Calculated properties

Within DFT-HSE06, Au substituting for Zn in Hf2PdZnGe2 (Pmc21) (1 in 4) is found to have a substitution energy E_sub of -0.32 eV. Within BEEF-vdW, the Zr5C4N (001) surface (Immm) (thickness t = 16.4 Å) (remark: doubtful: it includes the strain energy of another functional's geometry) is found to have a surface energy per unit area of 3.34 J m-2. The (010) surface of Ag2Cr2SiS6 (C2/m) (15.4 Å film) was studied in WC (remark: not the ground state), where its magnetization M equals 0.55 μB per atom. Within MS-B86bl, Ga2ZnAuCa (Imm2) is found to have a density of electronic states g(E) within roughly 0.4 eV on either side of the Fermi level of 0.365 states/eV per atom. CaCoS2O8 (C2/m) was studied in r2SCAN0, where its computed widest band gap in the vicinity of the Fermi level equals 6.585 eV, its computed energy gap between occupied and unoccupied states equals 6.585 eV and its largest single-site spin moment (m_max) equals 2.735 μB. Within DFT-r2SCAN, a (110) thin film of ordered PdIn0.5Al0.5 (approximately 9 Å thick) is found to have an E_vac − EF of 4.65 eV. The (010) surface of CaAs2 (P21/m) (9.4 Å film) was studied in WC (remark: doubtful: it includes the strain energy of another functional's geometry), where its surface energy per unit area equals 0.79 J m-2. An As_Al center (11-fold site) in delta-Ni2Al3 (P-3m1) (substitution level 1/18) was studied in DFT-r2SCAN, where its substitution energy E_sub equals 0.64 eV.